Calculated properties

SrMgZnGa2 (space group I-4m2)
functional: HISS
mean density of states in a window of roughly ±0.2 eV centred on E$_F$: 0.373 states/eV per atom

Zr$_2$Al (space group #140), with the lattice vectors of Zr$_2$Si
functional: r2SCAN+SOC
mean density of states in a window of roughly ±0.2 eV centred on E$_F$: 0.927 states/eV per atom

AuSn (space group #62)
functional: HSE06 hybrid DFT
mean density of states in a window of roughly ±0.2 eV centred on E$_F$: 0.400 states/eV per atom

Nb$_3$W$_2$Al (space group #123)
functional: HSE06 hybrid DFT
mean density of states in a window of roughly ±0.2 eV centred on E$_F$: 0.373 states/eV per atom

ordered HfS$_{0.5}$SeTe$_{0.5}$ (space group #156)
functional: r2SCAN+rVV10
mean density of states in a window of roughly ±0.2 eV centred on E$_F$: 0.132 states/eV per atom

Hf$_2$Zr$_2$CN$_3$ (space group #47)
functional: DFT-LDA
mean density of states in a window of roughly ±0.2 eV centred on E$_F$: 0.299 states/eV per atom

In2Al2N3P (space group Pmm2)
functional: AM05
mean density of states in a window of roughly ±0.2 eV centred on E$_F$: 0.077 states/eV per atom

Ga4NP2Bi (space group R3m)
functional: r2SCAN+SOC
mean density of states in a window of roughly ±0.2 eV centred on E$_F$: 0.150 states/eV per atom